{"formula": "wurtzite GaN", "case": "antisite gallium on the nitrogen sublattice (Ga_N), charge +1, spin 3/2, about C3v symmetry, nucleus: Ga with 4 N at 1.92 to 1.95 Å, 4.99 Å from the atom with the most spin, mean of 6 alike", "xc": "HSE06", "quadrupole coupling eQVzz/h of ⁶⁹Ga [MHz]": -7.83, "field-gradient asymmetry η": 0.35, "net spin on the atom (in its Voronoi cell) [electrons]": 0.008, "net s spin on the atom (in its PAW sphere) [electrons]": 0.002, "net p spin on the atom (in its PAW sphere) [electrons]": 0.004, "net d spin on the atom (in its PAW sphere) [electrons]": 0.002}